Calculated properties

formula  symmetry  theory  remark  result
YSc2Pt2In3  Amm2  r²SCAN  -  elastic constant C11 118 GPa; elastic constant C12 68.5 GPa; elastic constant C13 75.9 GPa; elastic constant C22 157 GPa; elastic constant C23 81.8 GPa; elastic constant C33 151 GPa
Bi2OF4  C2/c  r²SCAN  -  elastic constant C44 34.3 GPa; elastic constant C55 35.5 GPa; elastic constant C66 23.0 GPa; elastic constant C15 4.2 GPa; elastic constant C25 -8.0 GPa; elastic constant C35 6.4 GPa
SbTe  P-3m1  r2SCAN+rVV10  -  elastic constant C11 80.5 GPa; elastic constant C12 22.0 GPa; elastic constant C13 22.0 GPa; elastic constant C33 33.5 GPa; elastic constant C44 26.7 GPa; elastic constant C14 14.2 GPa
YCo2CP  Cmcm  r²SCAN  -  elastic constant C11 299 GPa; elastic constant C12 106 GPa; elastic constant C13 112 GPa; elastic constant C22 338 GPa; elastic constant C23 74.3 GPa; elastic constant C33 335 GPa
C12H30N2O14  P-1  r2SCAN+rVV10  -  elastic constant C11 18.6 GPa; elastic constant C12 8.3 GPa; elastic constant C13 7.8 GPa; elastic constant C22 16.9 GPa; elastic constant C23 9.0 GPa; elastic constant C33 28.0 GPa
La2Ga4O9  Pbam  r²SCAN  -  elastic constant C11 191 GPa; elastic constant C12 87.3 GPa; elastic constant C13 74.4 GPa; elastic constant C22 174 GPa; elastic constant C23 77.3 GPa; elastic constant C33 230 GPa
YSc3Cu4  P4/mmm  r²SCAN  -  elastic constant C11 144 GPa; elastic constant C12 55.9 GPa; elastic constant C13 66.8 GPa; elastic constant C33 135 GPa; elastic constant C44 39.5 GPa; elastic constant C66 35.0 GPa
La8PtAg2  C2/m  r²SCAN  -  elastic constant C46 2.0 GPa
BaTiO3  P-3m1  r²SCAN  -  elastic constant C11 266 GPa; elastic constant C12 91.0 GPa; elastic constant C13 73.7 GPa; elastic constant C33 325 GPa; elastic constant C44 57.4 GPa; elastic constant C14 5.0 GPa
Mg5Pd6Cu  Immm  r²SCAN  elastically unstable  elastic constant C11 192 GPa; elastic constant C12 92.7 GPa; elastic constant C13 49.8 GPa; elastic constant C22 160 GPa; elastic constant C23 92.2 GPa; elastic constant C33 192 GPa
BaTe2  C2/m  r2SCAN+rVV10  -  elastic constant C46 -0.4 GPa
SrPd  Cmcm  r²SCAN  -  elastic constant C11 63.6 GPa; elastic constant C12 28.2 GPa; elastic constant C13 30.7 GPa; elastic constant C22 63.6 GPa; elastic constant C23 36.9 GPa; elastic constant C33 66.6 GPa
Pb2O(SO4)  C2/m  r²SCAN  -  elastic constant C44 7.1 GPa; elastic constant C55 25.7 GPa; elastic constant C66 14.4 GPa; elastic constant C15 5.1 GPa; elastic constant C25 4.7 GPa; elastic constant C35 -14.8 GPa
FeRh5Pd2  I4/mmm  r²SCAN  -  elastic constant C11 327 GPa; elastic constant C12 196 GPa; elastic constant C13 185 GPa; elastic constant C33 312 GPa; elastic constant C44 137 GPa; elastic constant C66 148 GPa
Sc3Cu2Zn3  P-62m  r²SCAN  -  elastic constant C11 141 GPa; elastic constant C12 59.7 GPa; elastic constant C13 70.3 GPa; elastic constant C33 112 GPa; elastic constant C44 46.4 GPa
LaZrPd4Al2  P-6m2  r²SCAN  -  elastic constant C11 180 GPa; elastic constant C12 106 GPa; elastic constant C13 81.9 GPa; elastic constant C33 153 GPa; elastic constant C44 27.0 GPa